Within ωB97M-V//ωB97X-D3(BJ), gaseous IrCl(CO)3 (name: tricarbonylchloroiridium) is found to have a spin multiplicity of the ground state of 1.
gaseous RuCl4 (name: ruthenium tetrachloride) was studied in ωB97M-V//ωB97X-D3(BJ) (remark: a ground state's spin is unsure), where its spin multiplicity of the ground state equals 1.
gaseous RuF2(NH2) (name: amidodifluororuthenium) was studied in ωB97M-V//ωB97X-D3(BJ) (remark: a ground state's spin is unsure), where its spin multiplicity of the ground state equals 2.
gaseous Mo(NtBu)(OH)2 (name: (tert-butylimido)dihydroxomolybdenum) was studied in ωB97M-V//ωB97X-D3(BJ) (remark: a ground state's spin is unsure), where its spin multiplicity of the ground state equals 1.